N_O + F near the interface of amorphous HfO2 on amorphous In2O3, 5.5 Å deep in a-In2O3, measured from interface 1 by HISS (remark: one site in one model; shallow levels aren't counted; includes a wider rearrangement of the stack; its depth differs with its charge) → stable charge state at the a-In2O3 VBM 6 e, stable charge state with the Fermi level at the conduction band minimum of a-In2O3 4 e